Simulation summary

We ran PBEsol on HSE06 geometries on a rhodium dopant on an indium site in c-In₂O₃ (charge +2, spin 1, on the In site with 6 O at a mean 2.18 Å, about Ci symmetry, nucleus: Rh with 6 O at 1.87 to 2.03 Å, part of the defect and with the most spin) (remark: transition-metal guests' couplings missed their lab check; the orbital term is left out, and may be large) and found that its isotropic ¹⁰³Rh hyperfine coupling a is 19.8 MHz and its anisotropic ¹⁰³Rh hyperfine constant b (A∥ = a + 2b) is -8.70 MHz.

When rhodium at an interstitial site in wurtzite GaN (space group P6₃mc) (charge 0, spin 1/2, about C1 symmetry, nucleus: Rh with 3 N at 1.92 to 2.29 Å and 5 Ga at 2.21 to 2.62 Å, part of the defect and with the most spin) is calculated with DD-PBE0 on HSE06 geometries (remark: transition-metal guests' couplings missed their lab check; the orbital term is left out, and may be large), the isotropic ¹⁰³Rh hyperfine coupling a is 36.5 MHz and the anisotropic ¹⁰³Rh hyperfine constant b (A∥ = a + 2b) is 19.3 MHz.